Computed values

[DFT-PBEsol] orthorhombic V5Fe2Ru (Cmmm): density of states within about 0.4 eV of the Fermi level = 1.056 states/eV per atom, spin polarisation near the Fermi level = 17.04 %, highest zone-centre vibration of the computed cell = 326.6 cm⁻¹, largest spin moment on one atom = 0.458 μB, energy of mixing from V5Ru3 and V5Fe3 in the Cmmm structure = 11.85 meV/atom
[DFT-PBEsol] tetragonal K4Li4SeSTe2 (I4mm): mean electron effective mass = 0.28 electron masses
[GFN1-xTB (tight binding)] tetragonal GaAl4P5 (I-4), +1% biaxial strain in the (110) plane: energy relative to the unstrained cell = 1.565 meV/atom, mean in-plane stress, positive in tension = 1.163 GPa
[DD-RSH-CAM] trigonal CaAl2Ge2O8 (P-3), on the lattice of SrAl2Ge2O8: calculated band gap = 8.08 eV
[DFT-PBEsol] orthorhombic Cs2SICl3Br2 (Fmm2) (remark: without LO-TO splitting): highest zone-center phonon frequency = 321 cm⁻¹
[evGW0@PBEsol] rhombohedral Li2MgC2O6 (R-3m): calculated band gap = 7.15 eV
[DFT (LDA)] triclinic ZnCuSn2P3Sb (P1): density of states within about 0.2 eV of the Fermi level = 0.351 states/eV per atom
[BLYP] monoclinic K2SiF2Cl4 (C2/m): calculated band gap = 4.44 eV
[HISS] cubic mercury telluride (F-43m), at 8 GPa: calculated band gap = 0.67 eV [experiment: HgTe (zincblende, F-43m) at ambient pressure: band gap 0.0 eV (298 K, zero-gap, direct)]
[PET-OMat-S (machine-learned potential)] Ni8Li3Cu (P-3m1): bulk modulus = 125 GPa
[DFT-PBEsol] hexagonal CsSrCO3F (P-6m2), +1.5% biaxial strain in the (11-20) plane, other dimensions held: static dielectric constant = 7.9
[DFT-PBEsol] tetragonal CaLu2Au3 (P4/mmm): resistivity times mean free path, ρλ (in the basal plane) = 10.83 10⁻¹⁶ Ω m², resistivity times mean free path, ρλ (along c) = 16.54 10⁻¹⁶ Ω m², Poisson's ratio (Hill average) = 0.357, longitudinal speed of sound in a polycrystal = 3.060 km/s, transverse speed of sound in a polycrystal = 1.444 km/s, elastic Debye temperature = 173.5 K
[hybrid DFT (HSE06)] cubic TaNiCu4 (F-43m): calculated band gap = 0.00 eV
[TASK] rhombohedral FeZnSn2O6 (R3) (remark: doubtful: the cell's symmetry or starting geometry may have kept it from a lower structure): density of states within about 0.2 eV of the Fermi level = 0.456 states/eV per atom, spin polarisation near the Fermi level = -94.78 %
[DFT-PBEsol] orthorhombic FeB (iron monoboride) (Pnma), on the lattice of VB: lowest optical phonon at the zone centre (negative if imaginary) = 108.9 cm⁻¹
[PET-OMAD-S (machine-learned potential)] tetragonal HfZr4Au (P4/mmm): formation energy = -0.18 eV per atom